| crystal | space group | case | method | remark | highest power factor over relaxation time (300 K) [×10¹⁰ W/(m K² s)] | highest power factor over relaxation time (600 K) [×10¹⁰ W/(m K² s)] | highest power factor over relaxation time (900 K) [×10¹⁰ W/(m K² s)] |
|---|---|---|---|---|---|---|---|
| calcium copper fluoride (CaCu2F8) | I422, No. 97 | holes | HSE06 + spin-orbit coupling | The holes are so heavy that they may hop rather than move in bands, which the calculation assumes | 15 | 21 | 18 |
| ordered In0.5Ga0.5N | Pmc21, No. 26 | negative charge carriers (e⁻) | HSE06 + spin-orbit coupling | - | 1.5 | 4.1 | 7.3 |
| silver zinc gallium oxide (AgZn2GaO4) | I-42m, No. 121 | holes | r2SCAN + spin-orbit coupling | The undoped crystal's own electrons and holes change the coefficient by 10 μV/K or more up to 10¹⁹ per cm³ at 600 K and up to 10²⁰ at 900 K, and the second set's often at heavier doping and lower temperature too. Those values, of which some even have their sign reversed, hang on the gap, and on giving electrons and holes the same relaxation time. r2SCAN usually makes a gap too narrow. HSE06 gives these bands a gap of 1.60 eV | 22 | 31 | 31 |
| In3AsSe3 | Pmn21, No. 31 | holes | r2SCAN + spin-orbit coupling | The undoped crystal's own electrons and holes change the coefficient by 10 μV/K or more up to 10¹⁸ per cm³ at 600 K and up to 10¹⁹ at 900 K, and the second set's often at heavier doping and lower temperature too. Those values, of which some even have their sign reversed, hang on the gap, and on giving electrons and holes the same relaxation time. r2SCAN usually makes a gap too narrow. HSE06 gives these bands a gap of 1.01 eV | 8.0 | 15 | 21 |